Simulation summary

When B2 MgLa in Pm-3m is calculated with r2SCAN, the density of states within about 0.2 eV of the Fermi level is 1.034 states/eV per atom, the mean Fermi velocity is 3.514 10⁵ m/s, the shear modulus (Hill average) is 20.99 GPa, the Young's modulus (Hill average) is 52.34 GPa, the elastic constant C11 is 46.36 GPa and the elastic constant C12 is 28.53 GPa.